Simulation summary

compound & case & theory & remark & vertical emission energy if radiative (electron capture at charge -1) [eV] & vertical photoionization energy (electron release from charge -2) [eV] & vertical emission energy if radiative (hole capture at charge -2) [eV] & vertical photoionization energy (hole release from charge -1) [eV] \\
\hline
4H-silicon carbide & magnesium-vacancy pair (Mg$_{Si}$–V$_{Si}$), on two quasi-cubic Si lattice sites, total spin moment 1 μB in the -1 charge state and 2 μB in the -2 charge state, a metastable rather than ground state in the -2 charge state & HISS & the same atoms are lower as another defect; may be a broken-symmetry spin state; the spin is unsure; the pair isn't bound at some charges; such values missed their lab check & 1.08 & 2.26 & 1.42 & 2.60 \\